Simulation summary

anatase-type SnO<sub>2</sub> in I4<sub>1</sub>/amd by vdW-DF2 (remark: doubtful) -> hole effective mass m<sub>h</sub>* harmonically averaged over directions 5.334 m_e
Cs<sub>2</sub>SiSe<sub>3</sub> in C2/m by PBEsol+D3(BJ) (remark: doubtful: the differences between the cells may be largely numerical noise or rounding) -> hole effective mass m<sub>h</sub>* harmonically averaged over directions 1.425 m_e
MoSeTe in Pm, +1.6% biaxial strain in the (001) plane, other dimensions held by vdW-DF-C09 -> hole effective mass m<sub>h</sub>* harmonically averaged over directions 1.319 m_e, energy relative to the unstrained structure 6.350 meV/atom, average in-plane stress (σ<sub>xx</sub> + σ<sub>yy</sub>)/2 (tensile > 0) 2.672 GPa
orthorhombic PbCl<sub>2</sub> by DFT-PBEsol -> hole effective mass m<sub>h</sub>* harmonically averaged over directions 1.696 m_e
Ga2SeS in P63mc, -0.5% biaxial strain in the (0001) plane by BLYP+D3(BJ) -> hole effective mass m<sub>h</sub>* harmonically averaged over directions 0.241 m_e, energy relative to the unstrained structure 0.406 meV/atom, average in-plane stress (σ<sub>xx</sub> + σ<sub>yy</sub>)/2 (tensile > 0) -0.551 GPa
PaOBr<sub>3</sub> in C2/m, +1.2% shear strain between [100] and [010] by rVV10 (remark: doubtful) -> hole effective mass m<sub>h</sub>* harmonically averaged over directions 2.073 m_e
W<sub>2</sub>Mo<sub>2</sub>S<sub>3</sub>Se<sub>5</sub> in Pm by PBE+D3(BJ) -> hole effective mass m<sub>h</sub>* harmonically averaged over directions 0.859 m_e
InAu<sub>7</sub>O<sub>4</sub> in C2/m by DFT-PBE (remark: doubtful: the gap is so narrow that the bands may be inverted) -> hole effective mass m<sub>h</sub>* harmonically averaged over directions 1.064 m_e
Sr<sub>3</sub>Hf<sub>2</sub>ZrO<sub>9</sub> in P4/mmm, +1.5% biaxial strain in the (001) plane by DFT-r2SCAN (remark: doubtful) -> hole effective mass m<sub>h</sub>* harmonically averaged over directions 1.296 m_e
MgZnIn<sub>4</sub>O<sub>8</sub> in F-43m by DFT-PBE (remark: doubtful) -> hole effective mass m<sub>h</sub>* harmonically averaged over directions 1.622 m_e
In<sub>2</sub>ScLaO<sub>6</sub> in P-6m2 by DFT-PBEsol -> hole effective mass m<sub>h</sub>* harmonically averaged over directions 0.898 m_e, shear modulus (VRH average) 22.91 GPa, Hill Young's modulus E<sub>H</sub> 64.97 GPa, elastic modulus C<sub>11</sub> 187.8 GPa, elastic modulus C<sub>12</sub> 171.3 GPa
Sr<sub>3</sub>HfTiO<sub>7</sub> in I4mm, -1% biaxial strain in the (110) plane by DFT-r2SCAN -> hole effective mass m<sub>h</sub>* harmonically averaged over directions 1.437 m_e, energy relative to the unstrained structure 2.807 meV/atom, average in-plane stress (σ<sub>xx</sub> + σ<sub>yy</sub>)/2 (tensile > 0) -3.075 GPa
ordered AlAs<sub>0.75</sub>Sb<sub>0.25</sub> in Pmm2 by DFT (LDA) (remark: doubtful) -> hole effective mass m<sub>h</sub>* harmonically averaged over directions 0.362 m_e
ordered Hf<sub>0.2</sub>Zr<sub>0.8</sub>O<sub>2</sub> in I4/mmm by SCAN (remark: doubtful) -> hole effective mass m<sub>h</sub>* harmonically averaged over directions 0.728 m_e
LiCH<sub>3</sub>S<sub>3</sub> in Pna2<sub>1</sub> by r2SCAN+D3(BJ) (remark: doubtful) -> hole effective mass m<sub>h</sub>* harmonically averaged over directions 3.017 m_e
CdZnSSe in P3m1 by rSCAN -> hole effective mass m<sub>h</sub>* harmonically averaged over directions 0.385 m_e
CeZr<sub>3</sub>O<sub>8</sub> in Amm2 by DFT-PBEsol (remark: doubtful) -> hole effective mass m<sub>h</sub>* harmonically averaged over directions 1.908 m_e
Cd5Se4Te in I-4m2 by DFT-PBE -> hole effective mass m<sub>h</sub>* harmonically averaged over directions 0.131 m_e
LaLuO<sub>3</sub> in P3m1 by DFT-PBEsol -> hole effective mass m<sub>h</sub>* harmonically averaged over directions 1.148 m_e, shear modulus (VRH average) 32.21 GPa, Hill Young's modulus E<sub>H</sub> 89.54 GPa, elastic modulus C<sub>11</sub> 224.8 GPa, elastic modulus C<sub>12</sub> 153.2 GPa
Al4TeSeS2, isolated sheet by DFT-PBEsol -> hole effective mass m<sub>h</sub>* harmonically averaged over directions 0.224 m_e
ordered In<sub>0.5</sub>Ga<sub>0.5</sub>P in Cm, -0.75% uniaxial strain along [100] by DFT-PBE -> hole effective mass m<sub>h</sub>* harmonically averaged over directions 0.189 m_e, energy relative to the unstrained structure 0.441 meV/atom, tension-positive uniaxial stress -0.750 GPa
SnGeSeTe in R3m, +1% biaxial strain in the (11-20) plane, other dimensions held by DFT-PBE (remark: doubtful) -> hole effective mass m<sub>h</sub>* harmonically averaged over directions 0.158 m_e
InGa<sub>3</sub>Te<sub>2</sub>Se<sub>2</sub> in P3m1 by vdW-DF -> hole effective mass m<sub>h</sub>* harmonically averaged over directions 0.140 m_e
CsSrBr3 in P1 by PBE+D3(BJ) (remark: doubtful) -> hole effective mass m<sub>h</sub>* harmonically averaged over directions 1.770 m_e